Simulation summary

[r²SCAN+U+rVV10] Mn3ICl7 in Cm, monoclinic: theoretical band gap in the semiconducting spin channel = 1.00 eV
[r²SCAN] Ba3MnN4 in Pbca, orthorhombic: theoretical band gap in the semiconducting spin channel = 1.69 eV